Crystal  Case  Functional  Closest Nb-S distance [Å]
gaseous Nb(SH)5⁺  doublet, rearranged, cation of: pentakis(sulfanyl)niobium  ωB97X-D3(BJ)  2.302